DFT results

Formula & Space group & Case & Functional & Result & measured \\
\hline
Nb2VCN2 & P-6m2, hexagonal & Mo atom occupying a vanadium lattice site, 1 in 4 & GGA-PBE & electronic density of states near the Fermi level (within about 0.4 eV) 0.326 states/eV per atom & - \\
Ta3HfC4 & R-3m, rhombohedral & under +3% of biaxial strain in the (111) plane & r2SCAN+SOC & electronic density of states near the Fermi level (within about 0.4 eV) 0.317 states/eV per atom & - \\
2H-SnS2 & - & nanosheet, 1 layer & vdW-DF-cx & electron affinity 5.31 eV & SnS2 (P-3m1): electron affinity 4.16 eV (single crystal, 300 K, slight surface contamination, possible band bending, XPS and IPES) \\
GaScN2 & R-3m, rhombohedral & (11-20) slab, 9.3 Å film & GGA-PBEsol & VBM depth below vacuum 4.06 eV & - \\